With PBE+D3(BJ), we obtain for WMoS3Se (space group P3m1) (+2% biaxial strain in the (0001) plane, other dimensions held) a lowest Γ-point phonon frequency excluding acoustic modes (imaginary reported as negative) of 27.86 cm^-1, a relative permittivity εr (electronic contribution, averaged over directions) of 12.73 and a directionally averaged long-wavelength refractive index of 3.568.

With revPBE+D3(BJ), we obtain for zinc-blende AlN (remark: doubtful: it includes the strain energy of another functional's geometry) an energy difference ΔE with respect to the wurtzite phase of 22.49 meV atom⁻¹.

Calculations on EuTe (space group Fm-3m) with DFT (PBEsol) yield a net spin moment of 3.5 Bohr magnetons per atom.

Calculations on MoCoSi (space group F-43m) with MS2 yield a mean atomic volume of 14 Å³/atom.

Calculations on Ge4S2SeTe (space group Pm) with rev-vdW-DF2 yield a formation energy from the elements of -0.2 eV/atom.

Calculations on BaSrMg4Bi4 (space group P-3m1) (+2.4% uniaxial strain along [1-100], other dimensions held) with HSE06@PBE yield a calculated band gap of 0.9 eV.

With SevenNet-l3i5 (machine-learned potential), we obtain for VWN2 (space group Pmm2) (+2.4% biaxial strain in the (001) plane) a strain energy of 19.86 meV atom⁻¹ and a mean in-plane stress (negative in compression) of 13.05 GPa.

Calculations on WSi2 (space group Fm-3m) with TPSS (remark: doubtful: it includes the strain energy of another functional's geometry) yield a relative energy E_rel vs. the MoSi2-type polymorph of 973.4 meV atom⁻¹.

In experiments on Ni (Fm-3m), the shear modulus is 76 GPa (fcc), the Young's modulus is 207 GPa (fcc, average) and the C11 is 248.1 GPa (fcc, 298 K). Calculations on Ni (space group Fm-3m) with DFT-LDA yield an average DOS within approximately ±0.2 eV of the Fermi level of 1.607 states/eV per atom, an average Fermi velocity of 2.929 10⁵ m/s, a spin polarization around the Fermi energy of -78.53 %, a Voigt–Reuss–Hill shear modulus of 114.1 GPa, an E_VRH of 298.0 GPa and a C11 of 349.2 GPa.

With MACE-MPA-0 (machine-learned potential), we obtain for Zr4CN3 (space group Pmmm) (remark: without LO-TO splitting) a highest phonon wavenumber at q = 0 (without LO–TO splitting) of 524 cm^-1.

With DFT (PBEsol), we obtain for Sr2PbO4 (space group Pbam) a static dielectric constant κ of 14.

With PBE+D3, we obtain for Ag3SbO3 (space group R3c) a hole conductivity effective mass (directional harmonic mean) of 1.243 m_e.